hexagonal Ta2P [P-62m] by revTPSS -> formation energy -0.68 eV per atom